| Crystal | Symmetry | Functional | Formation energy [eV/atom] |
|---|---|---|---|
| AgLi4NBr2 | R-3m | RPA@r²SCAN | -0.81 |